Task: estimate the transition-state theory on HSE06-D3(BJ)//r²SCAN+rVV10 result for the reaction O-H* + Mo(cht)(CO)3 → O-Mo(CO)3(cht·H)* (Mo(cht)(CO)3 = tricarbonyl(cycloheptatriene)molybdenum) on amorphous HfO$_2$ with 6.7 OH per 100 Å² of surface (1.19 nm² periodic slab, gas held at 10 Pa) (remark: r2SCAN+rVV10 missed its lab check on sticking probabilities; a higher saddle may lie on the way; a lower path may exist; one patch of a glass that a learned potential made; the product can fall back, so it assumes a further step that takes 1 s; with estimated vibrations).
Answer: lg(r$_{net}$ / s⁻¹) per site, competing pathways excluded, T = 150 °C -9.7, lg(r$_{net}$ / s⁻¹) per site, competing pathways excluded, T = 250 °C -9.4, lg(r$_{net}$ / s⁻¹) per site, competing pathways excluded, T = 350 °C -10.5 and lg(r$_{net}$ / s⁻¹) per site, competing pathways excluded, T = 450 °C -11.2

Q: What does transition-state theory on rev-vdW-DF2//r²SCAN+rVV10 give for the reaction ZrCp(NMe2)3 → Zr(NMe2)3* + C5H5* (ZrCp(NMe2)3 = (cyclopentadienyl)tris(dimethylamido)zirconium) on bare TiN(100) surface (1.16 nm² periodic slab, gas held at 10 Pa) (remark: this method missed its lab check on sticking probabilities; crowded by its periodic images; from a constrained structure, not a true saddle; with estimated vibrations)?
A: The decadic logarithm of the rate coefficient in s⁻¹ for reaction out of the adsorbed state at 250 °C is 2.0.

Task: estimate the transition-state theory on r²SCAN+rVV10 result for the reaction HfI4 → HfI3* + I* at a full inhibitor layer of aniline (bound by aniline → C6H6N* + ½ H2; 2.7 per nm²), less one molecule per cell, on clean (110) facet of W (1.48 nm² periodic slab, gas held at 10 Pa) (remark: not checked against measurements; with estimated vibrations).
Answer: Arrhenius activation energy referenced to the adsorbed state at 250 °C 0.75 eV, log10 A (s⁻¹), reaction from the adsorbed state, 250 °C 13.1, decadic logarithm of the rate coefficient in s⁻¹ for reaction out of the adsorbed state at 250 °C 5.9 and log10 of the probability of reaction per gas-surface collision at 250 °C 0.0

Q: What does transition-state theory on HSE06-D3(BJ)//r²SCAN+rVV10 give for the reaction O-H* + Ru(acac)2(CO)2 → O-Ru(acac)(CO)2* + Hacac (Ru(acac)2(CO)2 = bis(acetylacetonato)dicarbonylruthenium) at a full inhibitor layer of (dimethylamino)trimethylsilane (bound by SiMe3(NMe2) + H* → SiC3H9* + C2H7N; 0.7 per nm²) on methylated a-SiO$_2$ representing SiOCH, with surface densities of 2.8 nm⁻² for Si-CH$_3$ and 1.4 nm⁻² for OH (1.45 nm² periodic slab, gas held at 10 Pa) (remark: not checked against measurements; from a constrained structure, not a true saddle; one patch of a glass that a learned potential made; the slab may have a lower form; the top may be a constrained point on the way into the layer; with estimated vibrations)?
A: The Arrhenius activation energy referenced to the adsorbed state at 250 °C is 1.72 eV, the decadic logarithm of the rate coefficient in s⁻¹ for reaction out of the adsorbed state at 250 °C is -4.9, the common logarithm of the rate coefficient for the reverse process (per second) at 250 °C is 8.7 and the log10 of the probability of reaction per gas-surface collision at 250 °C is -14.7.